{"compound": "YThO3I", "space_group": "P4/nmm", "method": "r2SCAN", "Fröhlich hole–LO-phonon coupling constant α": 3.62, "Fröhlich polaron binding energy for holes [meV]": 174.4, "optical dielectric constant entering the Fröhlich polaron model": 4.35, "static dielectric constant used in the polaron calculation": 14.2, "mean longitudinal optical phonon energy ħω_LO [meV]": 45}